At the rev-vdW-DF2 level, subsurface interstitial O under the Si-terminated TaSi2(10-12) surface (1.0 O atoms/nm², most stable site 2.15 to 4.3 Å deep) (remark: this method missed its lab check on pure metals) shows an O absorption energy relative to H$_{2}$O(g) − H$_{2}$(g) (negative if exothermic) of 1.50 eV and a ΔE relative to on-surface O of 3.06 eV.
According to DFT-PBEsol, diffusion of the Al vacancy in bulk CsCl-type RuAl (remark: not checked against measurements; not relaxed in its magnetic state) has an activation energy for migration of 2.68 eV.
According to DFT-r2SCAN, an O atom (bonded to 1 In, 2 Ga and 1 Zn; 3.12 Å from the defect) at an O vacancy holding one H (charge -1; as H on metal; the missing O was bonded to 1 In, 1 Ga and 1 Zn; nearest metals Zn at 1.6 Å, Ga at 2.1 Å, In at 2.7 Å, In at 3.6 Å and In at 3.7 Å) in low-density amorphous InGaZnO$_{4}$ (5.24 g/cm³) (remark: such values missed their lab check; a learned potential made the glass; metals trap two of the electrons, and in HSE06 such forms are almost never as stable as charge +1; includes a lasting rearrangement of the glass) has a ¹⁷O quadrupole coupling C_Q (eQV_zz/h) of 2.39 MHz and a η (EFG) of 0.61.
At the r²SCAN+rVV10 level, the reaction C5H7O2* + NH3 → Hacac + NH2* at a full inhibitor layer of acetylacetone (enol) (bound by Hacac → C5H7O2* + ½ H2; 2.7 per nm²) on pristine W(110) (1.48 nm² supercell) shows an atoms-in-molecules (AIM) charge of the reacting N atom at the transition state of -1.29 e and an atoms-in-molecules (AIM) charge of the reacting H atom at the transition state of 0.54 e.
According to rev-vdW-DF2//r²SCAN+rVV10, MoCl5 adsorbed on a full inhibitor layer of acetylacetone (enol) (bound by Hacac → C5H7O2* + ½ H2; 2.7 per nm²) on pristine Cu(111) (1.48 nm² supercell) (remark: not checked against measurements; the inhibitors move aside, over an unknown barrier) has an adsorption energy of the intact molecule, negative when bound of -2.92 eV.
According to r²SCAN+rVV10, the reaction [C4H10N]* + MoCl5 → Cl* + [C4H10N]MoCl4 at a full inhibitor layer of butylamine (bound by BuNH2 → C4H10N* + ½ H2; 5.9 per nm²) on pristine Mo(110) (1.54 nm² supercell) (remark: not checked against measurements) has an E(adsorbed products) − E(separated reactants) of -1.55 eV and an energy of the separated products relative to the separated reactants of -0.02 eV.
According to HSE06 on r²SCAN+rVV10 geometries, monoclinic ZrO$_{2}$, space group P21/c, doped with zinc (3.12% of cation sites) and containing 1.56% compensating oxygen vacancies (epitaxial constraint: polar phase (001), biaxial strain 0%, orientation of lowest energy for this phase, 1 SQS, Zr$_{31}$ZnO$_{63}$) (remark: not checked against measurements) has a theoretical band-gap energy (counting any defect levels) of 5.30 eV.
At the DFT-PBEsol level, TiO$_{2}$ anatase ((101) epilayer, biaxial strain -2%, SG C2/m, parent anatase axes) (remark: the same calculation in r2SCAN+rVV10 missed its lab check; r2SCAN+rVV10 missed a lab check of how strain shifts anatase's soft mode) shows a soft phonon frequency for polarization along a of 200 cm-1, a soft-mode frequency along the b axis of 266 cm-1, an ω$_{soft}$ (E ∥ c) of 342 cm-1, a soft-mode fraction of the ionic dielectric tensor component ε$_{ion}$,aa of 0.85, a relative contribution of the soft mode to the lattice dielectric constant along b of 0.66 and a fractional soft-mode contribution to ε$_{ion}$ along c of 0.94.
At the PBEsol (partly with r²SCAN force constants) + T-matrix and Boltzmann transport level, B on the P site in B3 AlP (net charge -2 per defect, number density 1 x 10^20/cm^3, scattering by free charge carriers excluded) (remark: the same calculation in r2SCAN missed its lab check on dopants that give free carriers; the defect's scattering is probably a little low) shows an average phonon-defect scattering rate at 1 THz due to force-constant changes only of 0.018 ns⁻¹, an average phonon-defect scattering rate at 1.5 THz due to force-constant changes only of 0.13 ns⁻¹, an average phonon-defect scattering rate at 2 THz due to force-constant changes only of 0.42 ns⁻¹, an average phonon-defect scattering rate at 3 THz due to force-constant changes only of 4.9 ns⁻¹, an average phonon-defect scattering rate at 4 THz due to force-constant changes only of 23 ns⁻¹ and an average phonon-defect scattering rate at 6 THz due to force-constant changes only of 18 ns⁻¹.
At the r²SCAN-D4//PBE0-D3(BJ) level, the gas-phase reaction CH2I2 → CH2I + I shows a bond dissociation enthalpy, ΔH_298 of 191.7 kJ/mol.
At the r²SCAN+rVV10//rev-vdW-DF2 level, the reaction NH* + O* → OH* + N* on Si-terminated C49-TiSi2(021) (axes a < c < b) (remark: not checked against measurements) shows a reaction energy E$_{rxn}$, non-interacting separate adsorbates of 0.19 eV.
At the optB88-vdW//rev-vdW-DF2 level, Al(CH$_{3}$)I$_{2}$(a) → Al(CH$_{3}$)I(a) + I(a) on the Al-terminated (110) face of Al$_{3}$Ti (remark: this method puts whole depositions too far uphill) shows a reaction energy E$_{rxn}$, non-interacting separate adsorbates of 0.04 eV.
At the ωB97X-D3(BJ) level, gaseous RuMeF2⁺ (quintet, cation of: difluoro(methyl)ruthenium) (remark: a ground state's spin is unsure) shows a Hirshfeld charge on Ru of 1.11 e, a Hirshfeld fragment charge of the CH3 ligand of 0.26 e, a per-atom F Hirshfeld charge of -0.18 e, a Ru Hirshfeld spin population of 3.25, a spin population on the CH₃ ligand from Hirshfeld analysis of 0.18 and a Hirshfeld atomic spin population of each F of 0.28.
At the LAK level, hexagonal SSb$_{3}$Zr$_{5}$ (P6$_{3}$/mcm) (r²SCAN geometry) shows a ρλ along the a axis at constant λ of 32.9 ×10⁻¹⁶ Ω m², a product of bulk resistivity and electron mean free path for current along c, with constant mean free path of 15.9 ×10⁻¹⁶ Ω m² and a constant-mean-free-path ρλ (harmonic mean over the three principal axes) of 24.2 ×10⁻¹⁶ Ω m².
According to ωB97X-D3(BJ), the reactant complex of the gas-phase ligand exchange Pt(acac)2 + BH3 → PtH(acac) + BH2OC(CH3)(CHC(CH3)(O)) (singlet; acac: acetylacetonate) has a relative entropy at 298 K and 1 bar (vs. separated reactants) of -132.7 J/(mol K), a length of the additional C-B bond between the two reactants of 1.83 Å, a MBO(C–B) for the additional bond between reactants 1 and 2 of 0.56 and a Hirshfeld partial charge summed over the first reactant's atoms of 0.39 e.
According to rev-vdW-DF2//r²SCAN+rVV10, NH adsorbed on hydroxylated α-cristobalite SiO$_{2}$(101) with 4.9 single Si–OH groups per nm² (coverage 0.61 per nm², reacted: NH2 (with H from the surface, on O)) (remark: the same calculation in r2SCAN+rVV10 missed its lab check; other products may be lower) has a reaction energy for chemisorption from the gas, with reaction at the surface (negative = exothermic) of -2.25 eV.
According to r²SCAN+rVV10, the 180° ferroelectric domain wall parallel to (010) in the polar orthorhombic (Pca2_1) phase of Hf$_{0.917}$La$_{0.042}$Ta$_{0.042}$O$_{2}$ (tetragonal order parameter not reversed, polar layers in phase, one randomly generated arrangement with 216 sites) (remark: not checked against measurements; a layer may have turned towards the monoclinic phase) has a wall energy of 370 mJ/m².
According to PBE0-D3(BJ), gaseous Ru(C6H6)(chd) (chd: 1,3-cyclohexadiene) has a shortest Ru-C bond length (center to ligand) of 2.120 Å, a maximum centre–ligand Ru–C bond distance of 2.226 Å, an IAO net atomic charge on the central ruthenium atom of 0.58 e and a net Bader charge on the Ru center of 0.62 e.
At the r²SCAN ΔSCF on r²SCAN+rVV10 geometries level, a C atom (in C10H24MoN3; bonded to 3 H and N; one of 2 alike) of the adsorbed product of the step O-H* + Mo(NtBu)2(NMe2)2 → O-Mo(NtBu)2(NMe2)* + HNMe2 on hydroxylated α-Al$_{2}$O$_{3}$(0001) (15.3 bridging OH/nm²) (adsorption density 0.73 nm⁻²) (remark: its lab check passed, but had no case like this; the product may have lower forms) shows a BE(C 1s) relative to E$_{vac}$ of the surface prior to adsorption (single-line experimental calibration) of 290.30 eV.
At the rev-vdW-DF2 level, monoclinic Cl$_{4}$Ti (P2$_{1}$/c) (remark: not checked against measurements; has imaginary modes) shows a heat of formation of -1.75 eV per atom.
According to DFT-HSE06, interstitial B in monoclinic HfO2 (P21/c) (in the lowest form on its migration path) (remark: a rival form or path lies close; not checked against measurements) has a P$_{min}$ (q = +3, E$_{F}$ at VBM), lowest principal value of the elastic dipole tensor P$_{ij}$ (P > 0 for expansion) of -2.5 eV, a P$_{2}$ (principal elastic dipole components ordered P$_{1}$ ≤ P$_{2}$ ≤ P$_{3}$, positive = expansive), q = +3, E$_{F}$ = E$_{VBM}$ of 15.6 eV and a maximum principal elastic dipole, charge +3, E$_{F}$ − E$_{VBM}$ = 0 (positive for expansion) of 18.8 eV.
At the DFT-PBEsol level, a 5-atom titanium nucleus on the surface of monolayer MoS$_{2}$ (unreacted with the surface) (remark: the same calculation in r2SCAN+rVV10 missed its lab check; rests on an intact structure that is metastable against reacting with the surface) shows an energy of the heaped or upright form less the flat-lying form of 0.76 eV.
According to DFT-HSE06, Fe on the Si site in orthorhombic N$_{2}$OSi$_{2}$ (Cmc2$_{1}$) (charge 0, spin 2, about C1 symmetry, nucleus: Si with 1 O at 1.62 Å and 3 N at 1.70 to 1.73 Å, 3.11 Å from the atom with the most spin) (remark: the isotropic part lacks core polarization) has a Fermi-contact hyperfine coupling a for silicon-29 of -4.66 MHz and a b(²⁹Si) (A∥ = a + 2b) of -0.72 MHz.
At the CCSD(T)//ωB97X-D3(BJ) level, electron-impact dissociative attachment of TiCl$_{3}$I gas forming TiCl$_{2}$I and Cl⁻ (remark: not checked against measurements; some of this molecule's thresholds have a large triples correction) shows a reaction threshold energy from thermochemistry at 0 K of 0.48 eV.